Simulation summary

- 4H-SiC in P63mc, C on Si's site next to Cl on C's site, on the hexagonal site of C and the quasi-cubic site of Si, net spin 1 μB at charge 0 and 0 μB at charge -1: r2SCAN meta-GGA (remark: the same atoms are lower as another defect; depends on the cell's size; this method missed its lab check) (-1/0) CTL above the VBM 2.50 eV, (-1/0) CTL below the CBM 0.10 eV
- monoclinic zirconium oxide in P21/c, As atom occupying an O lattice site (As_{O}), on the O site with 3 Zr neighbours at a mean 2.09 Å, net spin 1 μB at charge +6 and 0 μB at charge +5, in a metastable form at charge +6: HSE06 hybrid DFT (remark: it has rearranged away from the named sites; one charge is never the lowest (negative U); an unsure charge correction; the host itself traps this carrier about as well) (+5/+6) CTL above the VBM 0.02 eV, (+5/+6) CTL below the CBM 5.27 eV
- AlInP2 in P-4m2, Ti interstitial (Ti_{i}): r²SCAN with HSE06 band edges (remark: a lower state may be missing; less sure for a partly filled d or f shell; an unsure finite-size correction; a charge may not be stable) (+2/+3) CTL above the VBM 0.62 eV, (+2/+3) CTL below the CBM 1.65 eV
- hafnium zirconate (HfZrO4) in Pc, Sr atom occupying a Hf lattice site (Sr_{Hf}), net spin 0 μB at charge 0 and 1 μB at charge -1: r2SCAN meta-GGA (remark: one charge is never the lowest (negative U); this method missed its lab check) (-1/0) CTL above the VBM 0.34 eV, (-1/0) CTL below the CBM 4.12 eV
- dizinc stannate (Zn2SnO4) in P4122, Ba atom occupying a Sn lattice site (Ba_{Sn}): G₀W₀@r²SCAN + r²SCAN relaxation energies (remark: the host's gap may be too narrow; the carriers probably lie mostly on the host's atoms; not converged with the cell's size; not checked against measurements) (-2/-1) CTL above the VBM 1.89 eV
- an extra Co atom in silicon-rich hydrogenated amorphous silicon nitride (SiN:H) with 13% H, mean over cells' lowest sites: DD-PBE0 on r²SCAN geometries (remark: not checked against measurements; the glass is a bond-switching model; charge or spin leaves the guest in some cells; this method may prefer other sites; an electronic state is unsure) (+2/+3) CTL above the VBM 0.09 eV